a (11-20)-oriented Hf2 P1 Se1 surface (R3m, no. 160) (thickness t = 7.2 Å) was studied in r2SCAN, where its electron work function equals 3.9 eV.